formula & symmetry & functional & remark & formation energy per atom [eV per atom] \\
\hline
Ga4AlP2Bi3 & Cm & DFT-PBEsol & - & -0.1 \\
ordered Mg0.25Cd0.75Se0.25Te0.75 & Pm & DFT (r2SCAN) & - & -0.7 \\
MgZrAuAg & F-43m & DFT (LDA) & - & -0.5 \\
Pb4SSe2Te & R3m & optB88-vdW & doubtful: it includes the strain energy of another functional's geometry & -0.6 \\